Crystal & Space group & Method & R at λ = 450 nm [%] & R at λ = 550 nm [%] & R at λ = 633 nm [%] & R at λ = 650 nm [%] \\
\hline
Zn3Ga7 & C2/m & r2SCAN meta-GGA & 87 & 85 & 86 & 86 \\